tetragonal Mg2SeS (space group P4/mmm) by PBE -> static dielectric constant 21.0
orthorhombic Ge2As2O (space group Cmc21) by PBE (remark: doubtful) -> static dielectric constant 16.0
rhombohedral ScBiAl2O6 (space group R3) by PBE -> static dielectric constant 28.6
GaAl2P2As (space group Cm) by PBEsol -> static dielectric constant 11.7
orthorhombic KRbMg4As2S2 (space group C222) by PBE (remark: doubtful) -> static dielectric constant 9.7
cubic Al4As3P (space group P-43m) by PBE -> static dielectric constant 11.3
Ga2PSb (space group I-42d) by r2SCAN+D3(BJ)-ATM -> static dielectric constant 13.8
cubic BaSr3Cl8 (space group Pm-3m) by PBEsol -> static dielectric constant 7.9